{"formula": "B on Si's site near the interface of HfO2/SiO2 on Si0.75Ge0.25(001) strained to Si", "case": "3.1 Å into the Si0.75Ge0.25 from interface 1, the upper (001) face of Si0.75Ge0.25 against SiO2", "xc": "HSE", "remark": "one site in one model; shallow levels aren't counted", "stable charge across the gap of Si0.75Ge0.25 [e]": -1}
{"formula": "O vacancy near the interface of SiO2 on Si0.75Ge0.25(001) strained to Si", "case": "5.6 Å into the amorphous SiO2 from interface 2, at a site bonded to 2 Si", "xc": "HSE", "remark": "one site in one model; shallow levels aren't counted", "stable charge across the gap of Si0.75Ge0.25 [e]": 0.00}